* BeHg2Zn2Se5 (space group I-4m2): r2SCAN ΔE_f -0.58 eV per atom
* PdPt3Ni4Ge2Si2 (space group I4mm): r2SCAN ΔE_f -0.52 eV per atom
* As2BaGa2O7 (space group R32): r2SCAN ΔE_f -2.02 eV per atom
* AgB2CuSe4 (space group P-1): r2SCAN+SOC (remark: doubtful: it includes the strain energy of another functional's geometry) ΔE_f -0.13 eV per atom
* AlAs3Ga3N (space group Pm): r2SCAN ΔE_f -0.42 eV per atom
* AuInPt (space group Imma): PET-OMat-S (machine-learned potential) ΔE_f -0.31 eV per atom
* PdCd (space group Pnma): rev-vdW-DF2 (remark: doubtful: it includes the strain energy of another functional's geometry) ΔE_f -0.33 eV per atom
* C3MoNbW (space group Amm2): HSE06 ΔE_f -0.18 eV per atom
* MgPb3Sn2Te6 (space group C2/m): r2SCAN+rVV10 ΔE_f -0.49 eV per atom
* Be2MgS5Zn2 (space group R3m): PET-OMAD-S (machine-learned potential) ΔE_f -0.99 eV per atom
* IrSnTe4 (space group C2/m): PBEsol ΔE_f -0.22 eV per atom
* MgSn2Te4Zn (space group C2/m): r2SCAN+SOC (remark: doubtful: it includes the strain energy of another functional's geometry) ΔE_f -0.39 eV per atom